Simulation summary

## trigonal Sr₅Nb₄O₁₅ (space group P321)
r2SCAN meta-GGA results
density: 5.44 g/cm³
energy above competing phases: 8 meV/atom
cohesive energy: 6.43 eV/atom
experimental value: Sr5Nb4O15 (phase not stated): density 5.49 g/cm³ (from XRD lattice parameters)

## rhombohedral Pt₄AsTe₂ (space group R3m), spin-orbit: if heavy
the Boltzmann equation for a metal (on r2SCAN's electron-phonon coupling, with PBEsol's spin-orbit correction) results
phonon-limited resistivity at 300 K in r2SCAN, with any correction for spin-orbit coupling: 28.32 μΩ cm
phonon-limited resistivity at 300 K along the best direction: 19.48 μΩ cm
ratio of the highest to the lowest resistivity by direction: 15.74
mean free path of electrons at 300 K in r2SCAN, with any correction for spin-orbit coupling: 6.2 nm
Drude lifetime of the electrons at 300 K in r2SCAN, with any correction for spin-orbit coupling: 10.2 fs
resistivity at 300 K of a square wire 8 nm wide in r2SCAN, with any correction for spin-orbit coupling: 29.8 μΩ cm

## cubic Tl₂Ni₂O₇ (100) (space group Fd-3m), no spin
r2SCAN+U results
remark: may be polar
surface energy: 1.6 J/m²

## TaNb6Al (space group Pm-3)
r2SCAN meta-GGA results
formation energy: -0.1 eV per atom

## Nd3Ni2TaO9 (space group P21/c)
r2SCAN meta-GGA results
remark: 4f moments left out
net magnetic moment: 0.0 μB per atom

## cubic PaCoSn (space group F-43m), temperature: 900, bands: hse06, carriers: holes, doping: 19
strained cells' stresses (r2SCAN) results
longitudinal modulus, as AMSET was given it: 210 GPa

## L12 ZrPt₃ (111) (space group Pm-3m)
r2SCAN+rVV10 results
surface energy: 2.2 J/m²

## tetragonal Li₃Pd₂H₇ (space group I4/mmm)
r2SCAN meta-GGA results
volume: 8 Å³ per atom

## NiO(OH) (space group Cm)
r2SCAN+U results
formation energy: -1.0 eV per atom
experimental value: NiO(OH) (phase not stated): formation enthalpy -391.2 kJ/mol (298 K)

## monoclinic NaRuO₂ (space group C2/m)
r2SCAN meta-GGA results
remark: the magnetic order is undecided
largest atomic moment: 0.65 μB
magnetisation: 0.27 T
size of the spin polarisation at Fermi level: 100 %

## tetragonal Ta₁₀Co₁₀AlGe₉ (211) (space group P-4), no spin
r2SCAN meta-GGA results
surface energy: 2.5 J/m²

## orthorhombic Y₃Ni₃InSb₂ (121) (space group Imm2), no spin
r2SCAN meta-GGA results
surface energy: 1.3 J/m²

## monoclinic Tl₄ZrTi₂O₈ (space group C2/m)
r2SCANh, of the electrons alone, at long wavelengths results
birefringence: 0.132
refractive index: 2.151

## AgAuAs2Te2 (space group P-1)
r2SCAN+rVV10 results
net magnetic moment: 0.0 μB per atom

## As2S3 (space group R3c)
r2SCAN+rVV10 results
net magnetic moment: 0.0 μB per atom

## LiMg4Cu4Ge4 (space group Pmm2)
r2SCAN+rVV10 results
density: 5.24 g/cm³
energy above competing phases: 52 meV/atom
cohesive energy: 3.39 eV/atom
states at Fermi level: 0.26 per eV per atom

## monoclinic Cu₂HgGeTeS₃ (space group Cm)
r2SCAN meta-GGA results
shear modulus: 26 GPa
Young's modulus: 69 GPa

## ReMn2B (space group Cmcm)
r2SCAN, with independent particles results
film's extinction coefficient k at 193 nm: 2.49
film's refractive index n at 193 nm: 1.56
thickness for an optical density of 3 at 193 nm: 43 nm

## Sc2MgB6 (space group R-3m)
r2SCAN meta-GGA results
bulk modulus: 182 GPa

## triclinic Sc₁₅Os₅C₁₉ (space group P-1)
r2SCAN+rVV10 results
highest plasma frequency: 3.13 eV
ratio of the highest to the middle plasma frequency: 3.2

## trigonal Zr₃B₃N (0001) (space group P-3m1)
r2SCAN meta-GGA results
surface energy: 1.9 J/m²

## tetragonal Nb₂MoGa (space group P4₂/mmc)
r2SCAN meta-GGA results
volume: 16 Å³ per atom

## La3Au3Bi2Sb2 (space group I213)
HSE06 hybrid DFT results
formation energy: -1.0 eV per atom

## tetragonal SrRh₂Si₂ (105) (space group I4/mmm)
r2SCAN meta-GGA results
surface energy: 1.3 J/m²